First-principles data

a shorted capacitor of wurtzite Al0.67Sc0.33N (0001) between Mo(110) electrodes (8 cation planes thick, ordered alloy with zigzag chains of the rarer cation, bcc Mo strained to fit the film, single domain, with In in place of all the outermost cations at its top interface) was studied in LDA on r2SCAN+rVV10 geometries (remark: not checked against measurements; an interface reacted; such voltages were far off in lab checks, mostly with the wrong sign), where its built-in potential at zero displacement field (top minus bottom electron barrier) equals 0.15 V. Within TASK on r2SCAN+rVV10 geometries, a ferroelectric Pca2_1 Hf0.5Zr0.5O2(001) film sandwiched between Ti-terminated TiN(111) electrodes under short-circuit conditions (8 cation planes thick, ordered alloy, rock-salt TiN strained to fit the film, abrupt single-domain model, polarization counted from cubic fluorite, with Pt in place of the metal of the electrode's first plane at its top interface) (remark: not checked against measurements; an electrode reconstructed; such voltages were far off in lab checks, mostly with the wrong sign) is found to have a built-in potential at zero displacement field (top minus bottom electron barrier) of 2.17 V. Within TASK on r2SCAN+rVV10 geometries, a shorted capacitor of polar (Pca21) Hf0.5Zr0.5O2 (001) between W(110) electrodes (8 cation planes thick, ordered alloy, bcc W strained to fit the film, abrupt single-domain model, polarization counted from cubic fluorite, with 1/2 F added for each outermost cation at its top interface) (remark: not checked against measurements; such voltages were far off in lab checks, mostly with the wrong sign) is found to have a built-in potential at zero displacement field (top minus bottom electron barrier) of -0.03 V. FE Hf0.5Zr0.5O2(001) (Pca2_1) between Si-terminated CoSi2(001) plates with no voltage across them (8 cation planes thick, ordered alloy, fluorite-type CoSi2 strained to fit the film, abrupt single-domain model, polarization counted from cubic fluorite, with 1/2 N added for each outermost cation at its top interface) was studied in TASK on r2SCAN+rVV10 geometries (remark: not checked against measurements; the electrode is strained by up to 5.1%; such voltages were far off in lab checks, mostly with the wrong sign), where its built-in potential at zero displacement field (top minus bottom electron barrier) equals -0.47 V. a ferroelectric Pca2_1 Hf0.5Zr0.5O2(001) film sandwiched between O-terminated RuO2(100) electrodes under short-circuit conditions (8 cation planes thick, ordered alloy, rutile RuO2 strained to fit the film, abrupt single-domain model, polarization counted from cubic fluorite, with 1/2 N added for each outermost cation at its top interface) was studied in LDA on r2SCAN+rVV10 geometries (remark: not checked against measurements; sensitive to spin; such voltages were far off in lab checks, mostly with the wrong sign), where its built-in potential at zero displacement field (top minus bottom electron barrier) equals 0.60 V. a short-circuited W(110)/ZrO2(001)/W(110) capacitor with a polar Pca2_1 film (8 cation planes thick, bcc W strained to fit the film, abrupt single-domain model, polarization counted from cubic fluorite, with 1/2 O added and 1/2 H added for each outermost cation at its top interface) was studied in r2SCAN+rVV10 (remark: not checked against measurements; such voltages were far off in lab checks, mostly with the wrong sign), where its built-in potential at zero displacement field (top minus bottom electron barrier) equals -0.33 V. Within TASK on r2SCAN+rVV10 geometries, a shorted capacitor of polar (Pca21) Hf0.5Zr0.5O2 (001) between RuAl(110) electrodes (8 cation planes thick, ordered alloy, CsCl-type RuAl strained to fit the film, abrupt single-domain model, polarization counted from cubic fluorite, with 1 O added for each outermost cation at its top interface) (remark: not checked against measurements; an electrode reconstructed; such voltages were far off in lab checks, mostly with the wrong sign) is found to have a built-in potential at zero displacement field (top minus bottom electron barrier) of -0.07 V. a slab of hexagonal wurtzite AlN(0001) in contact on both sides with the (0001) surface of short-circuited ruthenium electrodes (8 cation planes thick, hcp Ru strained to fit the film, abrupt single-domain model, with 2/3 N added for each outermost cation at its top interface) was studied in TASK on r2SCAN+rVV10 geometries (remark: not checked against measurements; such voltages were far off in lab checks, mostly with the wrong sign), where its built-in potential at zero displacement field (top minus bottom electron barrier) equals -0.73 V. Within RPBE on r2SCAN+rVV10 geometries, a shorted Hf0.5Zr0.5O2-based FeCAP (Pca21 phase, (111) orientation) with Ir(111) electrodes (6 cation planes thick, ordered alloy, fcc Ir strained to fit the film, abrupt single-domain model, polarization counted from cubic fluorite, with 1/2 F added for each outermost cation at its top interface) (remark: not checked against measurements; such voltages were far off in lab checks, mostly with the wrong sign) is found to have a built-in potential at zero displacement field (top minus bottom electron barrier) of 0.13 V. Within TASK on r2SCAN+rVV10 geometries, a short-circuited Pt(111)/wurtzite AlN(0001)/Pt(111) capacitor (8 cation planes thick, fcc Pt strained to fit the film, single domain, with 1/3 O added for each outermost cation at its top interface) (remark: not checked against measurements; an electrode reconstructed; an interface reacted; such voltages were far off in lab checks, mostly with the wrong sign) is found to have a built-in potential at zero displacement field (top minus bottom electron barrier) of -0.83 V. Within PBEsol on r2SCAN+rVV10 geometries, a ferroelectric Pca2_1 ZrO2(001) film sandwiched between Ti-terminated TiN(111) electrodes under short-circuit conditions (8 cation planes thick, rock-salt TiN strained to fit the film, abrupt single-domain model, polarization counted from cubic fluorite, with 1 O added for each outermost cation at its top interface) (remark: not checked against measurements; such voltages were far off in lab checks, mostly with the wrong sign) is found to have a built-in potential at zero displacement field (top minus bottom electron barrier) of 0.44 V. a shorted parallel-plate capacitor made of (0001)-oriented WZ AlN and (111)-oriented, titanium-terminated TiN electrodes (8 cation planes thick, rock-salt TiN strained to fit the film, abrupt single-domain model, with 1/3 N removed for each outermost cation at its top interface) was studied in r2SCAN+rVV10 (remark: not checked against measurements; sensitive to spin; such voltages were far off in lab checks, mostly with the wrong sign), where its built-in potential at zero displacement field (top minus bottom electron barrier) equals -0.73 V. Within LDA on r2SCAN+rVV10 geometries, a short-circuited Cr(001)/PbZr0.5Ti0.5O3(001)/Cr(001) capacitor with a tetragonal P4mm film (16 cation planes thick, ending in (Zr,Ti)O2 below and PbO above, ordered alloy, bcc Cr strained to fit the film, abrupt single-domain model) (remark: not checked against measurements; sensitive to spin; a band edge may be pinned at the Fermi level; carriers spilled into the film in r2SCAN+rVV10, so barriers and fields reflect a pinned band edge, not the interface; electrons in the film probably pin an interface's barrier; such voltages were far off in lab checks, mostly with the wrong sign) is found to have a built-in potential at zero displacement field (top minus bottom electron barrier) of 0.06 V. a shorted capacitor of tetragonal (P4mm) PbZr0.5Ti0.5O3 (001) between Cu(001) electrodes (16 cation planes thick, ending in (Zr,Ti)O2 below and PbO above, ordered alloy, fcc Cu strained to fit the film, single domain) was studied in RPBE on r2SCAN+rVV10 geometries (remark: not checked against measurements; an interface reacted; a band edge may be pinned at the Fermi level; such voltages were far off in lab checks, mostly with the wrong sign), where its built-in potential at zero displacement field (top minus bottom electron barrier) equals 0.10 V. a shorted capacitor of polar (Pca21) Hf0.5Zr0.5O2 (111) between Pt(111) electrodes (6 cation planes thick, ordered alloy, fcc Pt strained to fit the film, abrupt single-domain model, polarization counted from cubic fluorite, with 1 O added for each outermost cation at its top interface) was studied in RPBE on r2SCAN+rVV10 geometries (remark: not checked against measurements; an electrode reconstructed; such voltages were far off in lab checks, mostly with the wrong sign), where its built-in potential at zero displacement field (top minus bottom electron barrier) equals 0.62 V. Within PBEsol on r2SCAN+rVV10 geometries, a short-circuited Ru(0001)/Hf0.5Zr0.5O2(111)/Ru(0001) capacitor with a polar Pca2_1 film (6 cation planes thick, ordered alloy, hcp Ru strained to fit the film, abrupt single-domain model, polarization counted from cubic fluorite, with Mg in place of all the outermost cations and 1 O removed for each outermost cation at its top interface) (remark: not checked against measurements; such voltages were far off in lab checks, mostly with the wrong sign) is found to have a built-in potential at zero displacement field (top minus bottom electron barrier) of 0.75 V. Within LDA on r2SCAN+rVV10 geometries, a shorted MIM structure with VN(001) plates and a (001)-oriented P4mm PbTiO3 insulator (thickness 16 cation planes, terminations TiO2 (bottom) and PbO (top), VN (rock salt) strained to fit the film, ideal abrupt interfaces, single domain) (remark: not checked against measurements; the electrode is strained by up to 5.3%; sensitive to spin; carriers spilled into the film in r2SCAN+rVV10, so barriers and fields reflect a pinned band edge, not the interface; electrons in the film probably pin an interface's barrier; sensitive to the k-mesh; such voltages were far off in lab checks, mostly with the wrong sign) is found to have a built-in potential at zero displacement field (top minus bottom electron barrier) of -0.03 V. a short-circuited Mo(110)/ZrO2(001)/Mo(110) capacitor with a polar Pca2_1 film (8 cation planes thick, bcc Mo strained to fit the film, abrupt single-domain model, polarization counted from cubic fluorite, with 1/2 O removed for each outermost cation at its top interface) was studied in PBEsol on r2SCAN+rVV10 geometries (remark: not checked against measurements; such voltages were far off in lab checks, mostly with the wrong sign), where its built-in potential at zero displacement field (top minus bottom electron barrier) equals -0.18 V.